Computed values

Crystal & Symmetry & System & Theory & Density of states N(E) averaged over approximately E$_{F}$ ± 0.2 eV [states/eV per atom] \\
\hline
Rh5AgIn4 & P4/mmm & (101) surface, 12.5 Å film & SG4 & 0.574 \\
In2AlTe4 & I-42m & (101) surface, 17.0 Å film & TM & 0.318 \\